Within DD-PBE0, a hole-induced peroxide defect (self-trapped holes, net charge +2) in underdense amorphous InGaZnO4 (5.24 g/cm³) (residing within a few Å of an O atom with states at the top of the valence band, original first shell: In at 2.06, 2.08 and 2.09 Å) (remark: a learned potential made the glass; not checked against measurements, and a related check on crystals missed; one site in one model; includes a lasting rearrangement of the glass) is found to have a (+2/0) transition level below the conduction band of 2.17 eV and a (+2/0) transition level above the valence band of 1.44 eV.

Within HSE06 on r2SCAN geometries, a Ga atom (neighbours O at 1.86, 1.91, 1.92 and 2.13 Å; H at 1.83 Å; nearest metal Ga at 3.00 Å; 1.83 Å from the defect) with the most spin in its sphere at an O vacancy holding two H (charge +1; as H2; the missing O was bonded to 1 In and 2 Ga; nearest metals Ga at 2.1 Å, In at 2.5 Å, Ga at 2.6 Å, Ga at 2.9 Å and Ga at 3.4 Å) in amorphous In-Ga-Zn oxide (In:Ga:Zn = 1:4:1) (remark: not checked against measurements; a learned potential made the glass; this method's Ga and In couplings were 30 to 70% too small in two measured radicals; the isotropic part lacks core polarization; this form is never the stable one in HSE06) is found to have an A_iso(⁶⁹Ga) of 1434 MHz, a ⁶⁹Ga hyperfine tensor principal component with the smallest absolute value of 1371 MHz, a gallium-69 principal hyperfine parameter A of intermediate magnitude of 1373 MHz and a largest-magnitude ⁶⁹Ga A-tensor principal component of 1559 MHz.

a 4-layer stack of H-MoTe2 in AbA BaB AcA CaC stacking (site order: bottom to top, uppercase = anion) was studied in r2SCAN+rVV10 (remark: not checked against measurements), where its calculated band-gap energy equals 0.99 eV.

the gas-phase protolysis Ti(N(CH3)2)3Cp + HCl → Ti(N(CH3)2)2CpCl + HN(CH3)2 was studied in PW6B95-D3(BJ)//ωB97X-D3(BJ) (remark: the same calculation in ωB97M-V missed its lab check on transition metals' reaction enthalpies), where its enthalpy of reaction at 298 K equals -109.1 kJ/mol.

the CF3 + NF2 dissociation channel of the isolated CF3NF2 molecule (parent molecule: pentafluoromethylamine) was studied in CCSD(T)//ωB97X-D3(BJ) (remark: not checked against measurements), where its bond dissociation energy at 0 K equals 2.74 eV.

Within HSE06 on r2SCAN+rVV10 geometries, Sb-doped zinc-blende GaN (25% of cations replaced) (zero stress, one Ga36Sb12N48 special quasirandom structure (SQS)) (remark: not checked against measurements) is found to have a VBM relative to wurtzite, aligned at the anions of -0.01 eV and a conduction band minimum relative to that of the wurtzite phase, anion-aligned of -0.07 eV.

the reaction Ti(N(CH3)2)2* + H* → Ti(N(CH3)2)* + HN(CH3)2* on Si-terminated C54-TiSi2(111) was studied in RPBE//rev-vdW-DF2 (remark: the saddle is only one stage's, and another may be higher; DFT didn't follow the whole path), where its activation energy Ea (reference: reactants adsorbed separately) equals 1.03 eV.

A vacancy of N next to interstitial H in h-BN (space group P63/mmc) (at the measured lattice, charge -1, spin 1/2, about Cs symmetry, nucleus: B with 2 N at 1.48 to 1.58 Å and 1 B at 1.86 Å, with the most spin, mean of 2 alike) was studied in r2SCAN on HSE06 geometries, where its boron-11 quadrupole coupling constant (QCC) equals 1.86 MHz and its site spin magnetisation (Voronoi-cell integration) equals 0.312 electrons.

Within ωB97M-V//ωB97X-D3(BJ), gaseous BMe(NH2)2 (name: diamino(methyl)borane) (remark: not checked against measurements) is found to have an adiabatic ionisation energy of 9.11 eV.

The reaction O-SiMe3* + WF6 → O-WF5* + SiMe3F (inhibitor's displacement; following O-H* + SiMe3(NMe2) → O-SiMe3* + HNMe2; the grafted Si is bonded to one O of the surface) on α-cristobalite SiO2(101) with 4.9 single silanols per nm² (1.63 nm² cell) was studied in transition-state theory on ωB97M-V//r2SCAN+rVV10 (remark: not checked against measurements; a higher saddle may lie on the way), where its log10 k (s⁻¹) for barrier crossing from the adsorbed state, 300 °C equals -4.8 and its log10 k (s⁻¹) for barrier crossing from the adsorbed state, 400 °C equals -2.7.

Within ωB97M-V//ωB97X-D3(BJ), the gas-phase dissociation SiH(CF3)⁻ → SiH⁻ + CF3 (remark: not checked against measurements) is found to have an energy of dissociation at 0 K of 3.66 eV.

the reaction of GeH4 with CH3OH to form GeH3OCH3 and H2 in the gas phase was studied in PBE0-D3(BJ)//ωB97X-D3(BJ) (remark: the same calculation in ωB97M-V missed its lab check on activation energies), where its H(TS) − H(separated reactants) at 298 K on the singlet (S = 0) surface equals 165.1 kJ/mol.

Within r2SCAN ΔSCF on r2SCAN+rVV10 geometries, an N atom (in C2H6N; bonded to 2 C, and to 2 Ga of the surface) of the adsorbed product of the step SiMe3(NMe2) → SiMe3* + NMe2* on bare (010) β-Ga2O3 (adsorbed at an areal density of 0.73/nm²) (remark: its lab check passed, but had no case like this; the surface is metastable, as it has a lower form; the product may have lower forms) is found to have a N 1s binding energy (referenced to the vacuum level of the adsorbate-free surface, calibrated to one measured line) of 404.90 eV.

Within ωB97M-V/SMD//B3LYP-D4, the aqueous cleavage of the Si-O bond of Si(OH)2F-OSiH3 (a cluster model of SiO2) by acid hydrolysis with H3O⁺ (2 further explicit waters, etchant at 1 mol/L, associative path) (remark: this method missed its lab check; probably too high, as the hydronium must stay beside the bond) is found to have a gas-phase electronic term ΔE‡_gas of the Gibbs energy of activation at 25 °C of -26.6 kJ/mol, a continuum solvation component of the Gibbs free energy barrier at 25 °C of 45.0 kJ/mol, a zero-point correction to the Gibbs free energy barrier at 25 °C of 8.2 kJ/mol, a thermal enthalpy term in the activation free energy at 25 °C of -2.2 kJ/mol and an entropic component of the activation free energy (−TΔS, 25 °C) of 53.9 kJ/mol.

MoO2Cl2 adsorbed on a full inhibitor layer of butylphosphonic acid (bound by BuPO3H2 + OH* → PC4H10O3* + H2O; 3.4 per nm²), less one molecule per cell, on a-TiO2 with an OH site density of 4.1 sites/nm² (simulation cell cross-section 1.46 nm²) was studied in transition-state theory on r2SCAN+rVV10 (remark: not checked against measurements; one patch of a glass that a learned potential made; the reference layer relaxed to a lower form; with estimated vibrations), where its Arrhenius activation energy for molecular desorption (400 °C) equals 0.86 eV, its log10(A_des / s⁻¹) for molecular desorption at 400 °C equals 17.9, its log10 k_des (k_des in s⁻¹) for desorption of the intact molecule at 250 °C equals 9.5, its log10 k_des (k_des in s⁻¹) for desorption of the intact molecule at 400 °C equals 11.4 and its log10 k_des (k_des in s⁻¹) for desorption of the intact molecule at 550 °C equals 12.6.

the gas-phase dissociation GeMe3⁺ → GeMe2⁺ + CH3 was studied in ωB97M-V//ωB97X-D3(BJ) (remark: not checked against measurements), where its energy of dissociation at 0 K equals 3.61 eV.